Computed values

With r2SCAN+rVV10, we obtain for the etch reaction MgO(s) + 2 HCl(g) + 2 NH3(g) → MgCl2(NH3)2(g) + H2O(g) of bulk crystalline MgO (Fm-3m) an overall reaction energy per removed atom of -0.94 eV. With B2GP-PLYP-D3(BJ)//ωB97X-D3(BJ), we obtain for the gas-phase dissociative electron attachment e⁻ + GeMe(CF3) → GeMe + CF3⁻ (remark: not checked against measurements) a thermochemical threshold E_th(0 K) of 1.10 eV. With HSE06, we obtain for rock salt YAs (#225) (relaxed using the r2SCAN functional) a ballistic conductance per unit area across the (001) plane of 0.0572 ×10¹⁵ S/m², a ballistic conductance per unit area across the (110) plane of 0.0584 ×10¹⁵ S/m² and a ballistic conductance per unit area across the (111) plane of 0.0592 ×10¹⁵ S/m². With HSE06 on r2SCAN+rVV10 geometries, we obtain for Er-doped tetragonal (P42/nmc) ZrO2 with Er on 6.25% of cation sites and compensating vacancies on 1.56% of O sites (Zr30Er2O63 SQS supercell, one configuration, matched to the polar phase's (111) plane at -2% biaxial strain, own lowest-energy orientation) (remark: not checked against measurements; 4f levels left out) a calculated E_gap (counting any defect levels) of 5.7 eV. With rev-vdW-DF2, we obtain for Sn_Se point defect in suspended monolayer 2H-MoSe2 (remark: not checked against measurements) a formation energy when neutral (from α-Sn and solid Se) of 2.56 eV. With r2SCAN + transition-state theory with a kT/h prefactor, we obtain for ordinary In–O bond in the vicinity of the interface of amorphous Al2O3 on amorphous InGaZnO4 (3.3 Å into the amorphous InGaZnO4 from interface 2, total charge 0, reaction: In-O + NH3 → In-NH2 + H-O) (remark: one path at one site in one model; not checked against measurements) a log10 of the forward rate constant (s⁻¹) from the ZPE-corrected barrier at 125 °C of 1.3, a log10 of the forward rate constant (s⁻¹) from the ZPE-corrected barrier at 400 °C of 6.3, a log10 k_r (s⁻¹, ZPE-corrected, T = 125 °C) of 6.9 and a log10 k_r (s⁻¹, ZPE-corrected, T = 400 °C) of 9.6. Calculations on the Al(C2H5)2F* → Al(C2H5)2* + F* step on the Al-terminated γ-TiAl(110) slab with optB88-vdW//rev-vdW-DF2 (remark: the same calculation in rev-vdW-DF2 missed its lab check; a reactant or product has no intact minimum) yield a reaction barrier measured from the adsorbed reactant of 0.52 eV and an E_TS relative to the gas-phase reactant of -1.09 eV. Calculations on a free-standing (110) slab of tetragonal (P42/nmc) ZrO2 with 6 cation layers (indexed with a = 3.6 Å, b = 3.6 Å, c = 5.2 Å, no adsorbates) with HSE06 on r2SCAN+rVV10 geometries (remark: this method missed its lab check; it may have no barrier to the lower form; only metastable; the k-mesh can miss a band edge) yield an ionisation energy I from bulk E_v (mean of top and bottom faces) of 8.84 eV. Calculations on the reaction Ta((CH3)3CN)(N(CH3)2)N* → Ta((CH3)3CN)(N(CH3)2)* + N* on N-terminated ε-TaN(10-11) with r2SCAN+rVV10//rev-vdW-DF2 (remark: this method puts whole depositions too far uphill) yield a surface reaction energy ΔE, each adsorbate in its own cell of 0.70 eV. Calculations on PH3/fluorinated w-ZnO(10-10) (11.9 F nm⁻²) (molecular adsorption, coverage 0.75 nm⁻²) with r2SCAN+rVV10 (remark: the surface is metastable, as it has a lower form; a bond of the surface opens) yield an E_def,surf of 0.86 eV, a deformation energy of the adsorbate of 0.13 eV, an interaction term of the adsorption energy, with adsorbate and surface in their deformed geometries of -1.82 eV, a nonlocal dispersion contribution to the adsorption energy of -0.11 eV, a change in zero-point energy upon adsorption of 0.09 eV and a maximum adsorbate vibrational wavenumber (harmonic approximation) of 2506 cm-1. With CCSD(T)//ωB97X-D3(BJ), we obtain for the electron-induced heterolytic cleavage SiCl2(NH3) → SiCl(NH3)⁺ + Cl⁻ in the gas phase (remark: not checked against measurements) a thermochemical threshold E_th(0 K) of 7.06 eV. Calculations on substitutional Al on Ru sites at the RuAl(110)/TiN(111) interface (Ti-terminated TiN) (single antisite per 1.64 nm², domain-matched 13:21 in surface cells, rotated 11.3°, residual strain of 1.7% and -1.2% in the TiN) with PBEsol (remark: the same calculation in r2SCAN missed its lab check; an idealized interface, with no sites tried inside the TiN; the conductor would break within itself first) yield a negative of the Rice–Wang embrittling potency for an antisite atom on the TiN fracture surface of 0.65 eV. Calculations on F on O's site in theta-Al2O3 (C2/m) (charge 0, spin 1/2, on the O site with 3 Al at a mean 1.79 Å, about Cs symmetry, nucleus: O with 4 Al at 1.80 to 1.99 Å, 1.8 Å from the atom with the most spin, mean of 2 alike) with r2SCAN on HSE06 geometries (remark: this charge is never the stable one; in a test radical the isotropic part was over 25% off the all-electron value) yield an isotropic hyperfine interaction with the oxygen-17 nucleus of -66.4 MHz and an anisotropic ¹⁷O hyperfine coupling constant b (A∥ = a + 2b) of -6.30 MHz. With r2SCAN+rVV10//rev-vdW-DF2, we obtain for the reaction B2* → 2 B* on Si-terminated C54-TiSi2(111) (remark: not checked against measurements; the surface itself rearranges) a surface reaction energy ΔE, each adsorbate in its own cell of 0.20 eV. Calculations on a Cl atom (in Cl2Hf; bonded to Hf; one of 2 alike) of the adsorbed product of the step O-H* + O-HfCl3* → (O)2HfCl2* + HCl (earlier: HfCl4 binds at O-H and loses Cl as HCl) on OH-terminated amorphous InGaZnO4 (6.9 OH nm⁻²) (θ = 0.86 nm⁻²) with PBEsol ΔSCF on r2SCAN+rVV10 geometries (remark: its lab check passed, but had no case like this; one small patch, and a learned potential made the glass; the surface is metastable, as it has a lower form; the product may have lower forms) yield a Cl 2p3/2 BE (vs. E_vac of the adsorbate-free surface, one-point calibration to experiment) of 203.51 eV. Calculations on the electron-induced heterolytic cleavage H2NO → NH2⁺ + O⁻ in the gas phase with B2GP-PLYP-D3(BJ)//ωB97X-D3(BJ) (remark: not checked against measurements) yield a thermochemical threshold E_th(0 K) of 13.41 eV. With LAK on r2SCAN geometries, we obtain for an O atom (of a hydroxyl; neighbours Zn at 1.92 Å (which has 4 O), In at 2.28 Å (6 O), In at 2.33 Å (5 O); H at 0.991 Å; 0.99 Å from the defect) at interstitial H (charge -1; as a hydroxyl; nearest metals Zn at 2.4 Å, Zn at 2.5 Å, In at 2.6 Å, In at 2.8 Å and In at 3.0 Å) in a-InGaZnO (In:Ga:Zn = 2:1:1) (remark: such values missed their lab check; a learned potential made the glass; metals trap two of the electrons, and in HSE06 such forms are almost never as stable as charge +1) a NQCC C_Q for ¹⁷O of -4.48 MHz and a quadrupolar asymmetry parameter η_Q of 0.68. Calculations on the gas-phase dissociative ionization e⁻ + W(CO)4(SMe2) → W(CO)4 + Me2S⁺ + 2 e⁻ with B2GP-PLYP-D3(BJ)//ωB97X-D3(BJ) (remark: not checked against measurements) yield a thermochemical threshold E_th(0 K) of 10.44 eV. Calculations on O_{i} in monoclinic HfO2 (#14) (charge -1, spin 1/2, about C1 symmetry, nucleus: Hf with 8 O at 2.05 to 2.32 Å, 2.18 Å from the atom with the most spin) with DD-PBE0 on HSE06 geometries (remark: this charge is never the stable one) yield a spin-up minus spin-down electron count in the atom's Voronoi cell of -0.012 electrons. With r2SCAN+rVV10 with HSE06 band edges, we obtain for interstitial F in As2Se3 (C2/m) (remark: a lower state may be missing; this method missed its lab check) a maximum stable charge state of 1 e and a lowest stable defect charge state of -1 e. Calculations on the gas-phase dissociative ionization e⁻ + MoCp(CO) → Mo(CO) + Cp⁺ + 2 e⁻ with PBE0-D3(BJ)//ωB97X-D3(BJ) (remark: not checked against measurements; a ground state's spin is unsure) yield a thermochemical threshold E_th(0 K) of 12.22 eV. Calculations on Al(CH2CHCH2)(CH3)* → Al(CH3)* + CH2CHCH2* on Al/Rh-terminated RhAl(110) with rev-vdW-DF2 yield an Al-C bond length in the transition state (breaking bond) of 2.87 Å, a rigid-slab imaginary frequency at the first-order saddle point, given as a positive number of 86 cm-1, a total net Bader charge of the adsorbed species in the TS geometry of 0.37 e and a ZPE(TS) − ZPE(reactant state) of -0.01 eV. With binary-encounter-Bethe (BEB) theory on Hartree-Fock orbitals with an ωB97M-V threshold, we obtain for gaseous Sn(nBu)Cl3 (name: butyltrichlorotin) (remark: not checked against measurements) a total ionisation cross section σ_ion for 12 eV electrons of 0.180 Å², a total ionisation cross section σ_ion for 15 eV electrons of 2.08 Å², a total ionisation cross section σ_ion for 20 eV electrons of 7.36 Å², a total ionisation cross section σ_ion for 30 eV electrons of 14.9 Å², a total ionisation cross section σ_ion for 50 eV electrons of 21.1 Å² and a total ionisation cross section σ_ion for 70 eV electrons of 22.3 Å². With r2SCAN+rVV10, we obtain for the etch step F(g) → F (on its neighbour Si), with the surface's Si-Si parted (the first reaction of F• near the Ge-Si dimer bond of (*Ge)2(*SiF)GeF) on Si0.5Ge0.5(100)-(2×1), with one F on each dimer atom (lateral cell area of 1.22 nm²) (remark: a structure isn't fully relaxed; its electronic state is in doubt; one random arrangement of the alloy) a new silicon–fluorine bond length in the product of 1.61 Å. With PBEsol, we obtain for NiLa (#63) (structure optimized with r2SCAN, axes chosen so that b > c > a) a ballistic conductance per unit area across the (001) plane of 0.754 ×10¹⁵ S/m², a ballistic conductance per unit area across the (100) plane of 0.610 ×10¹⁵ S/m², a ballistic conductance per unit area across the (010) plane of 0.444 ×10¹⁵ S/m², a ballistic conductance per unit area across the (110) plane of 0.599 ×10¹⁵ S/m², a ballistic conductance per unit area across the (101) plane of 0.705 ×10¹⁵ S/m² and a ballistic conductance per unit area across the (011) plane of 0.719 ×10¹⁵ S/m². Calculations on Pca21-phase ZrO2 doped with 6.25% Ga and 6.25% Sc (cation-site basis) and containing 3.12% compensating O vacancies (O-site basis) (no applied stress, one SQS realization with cell contents Zr28Ga2Sc2O62) with PBEsol (remark: not checked against measurements; the polar phase is strongly distorted; uncertain, as one strain is very soft) yield a Hill bulk modulus, B_H of 185 GPa and an arithmetic mean of the Voigt and Reuss shear moduli of 77 GPa. With RPA@PBEsol//r2SCAN+rVV10, we obtain for adsorbed WF6 on unpassivated Ge(100) with a p(2×2) buckled-dimer reconstruction (molecular adsorption, coverage 0.78 nm⁻²) (remark: not checked against measurements; partly dissociated, with a bond stretched by over 18%) an E_slab+ads − E_slab − E_ads,free of -0.61 eV. With RPBE//rev-vdW-DF2, we obtain for the reaction C2* → 2 C* on Si-terminated tetragonal WSi2(112) (remark: the surface itself rearranges) a reaction barrier measured from the adsorbed reactant of 1.85 eV. Calculations on the reaction Ru(tmm)(CO)3 → Ru(tmm)(CO)2* + CO (Ru(tmm)(CO)3 = tricarbonyl(trimethylenemethane)ruthenium) at a full inhibitor layer of (dimethylamino)trimethylsilane (bound by SiMe3(NMe2) + H* → SiC3H9* + C2H7N; 2.0 per nm²) on β-Si3N4(0001) with 6.0 OH and 6.0 NH per nm² (1.50 nm² cell, gas at 10 Pa) with transition-state theory on rev-vdW-DF2//r2SCAN+rVV10 (remark: not checked against measurements; a higher saddle may lie on the way; an unconfirmed saddle; the slab has a lower form; with estimated vibrations) yield a log10(r_net / s⁻¹) per site at 150 °C, competing reactions neglected of -34.3, a log10(r_net / s⁻¹) per site at 250 °C, competing reactions neglected of -27.8 and a log10(r_net / s⁻¹) per site at 350 °C, competing reactions neglected of -23.3. Calculations on a Zn atom (bonded to 4 O; 3.82 Å from the defect) at interstitial H (charge +1; as a hydroxyl; nearest metals Zn at 2.4 Å, Zn at 2.4 Å, Zn at 2.4 Å, In at 2.5 Å and In at 2.7 Å) in a-InZnO (In:Zn = 1:3) with r2SCAN (remark: not checked against measurements; a learned potential made the glass; without the cell's charged background, about 0.2 eV higher per unit of positive charge; with the core hole its sign may differ) yield a ΔE_B(Zn 1s, initial state) with respect to the pristine-film Zn average of -0.13 eV and a change in the atom's initial-state Zn 1s binding energy on introducing the defect of 0.11 eV. With PBE0-D3(BJ), we obtain for gaseous AlMe2(CH2Ph) a shortest Al-C bond length (center to ligand) of 1.955 Å, a max. Al-C bond length (central atom to ligand) of 1.977 Å, an intrinsic atomic orbital (IAO) charge of the central Al atom of 1.16 e and an atoms-in-molecules (AIM) charge of the central Al atom of 2.29 e. Calculations on the reaction Ca-O + H2O → Ca-OH + H-O of one molecule with one Ca-O bond in amorphous CaMgSi2O6 (at one 2.45 Å bond picked for a low transition state and for a low product, with the attacked Ca bonded to 5 O, and the leaving O to 1 Si, 1 Mg and 1 Ca at angles of 98° and 137° to the bond, with the molecule beside it, before it reacts) with r2SCAN+rVV10 (remark: a learned potential made the glass; other bonds change too) yield a distance of the departing oxygen atom from the attacked calcium atom of 2.81 Å, a separation between the Ca under attack and the incoming molecule's O of 2.30 Å, an O–H distance (O from the molecule, H the transferred atom) of 1.00 Å and a distance of the transferred hydrogen atom from the leaving oxygen atom of 1.63 Å.